DFT results

Compound	Space group	System	Functional	Lowest optical phonon frequency at Γ (imaginary shown as negative) [cm⁻¹]
Cr3WSb8	P422	-3.6% biaxial strain parallel to (110), zero out-of-plane strain	DFT-PBEsol	56.73
MgYZn2Pb	I-4m2	-	MACE-MPA-0 (machine-learned potential)	59.26
Ba2PbSnSe3S	Pm	at the lattice parameters of Ba2CaSnSe3S	PET-MAD-S 1.6 (machine-learned potential)	20.62
CaH4Se2Br2	C2/m	-	B3LYP	-289.9